Calculated properties

a hydrogen-like model (on r²SCAN's band mass) run on Sc2CdS4 (space group No. 227), In(Cd) (remark: a hydrogen-like estimate) finished: defect's donor level, below the conduction-band bottom = 0.02 eV, defect's deepest level, from the nearer band edge = 0.02 eV
r²SCAN, against HSE06's band edges run on kesterite ZnAg2GeS4 (space group No. 82), Ga(Zn) finished: defect's donor level, below the conduction-band bottom = 0.13 eV, defect's deepest level, from the nearer band edge = 0.13 eV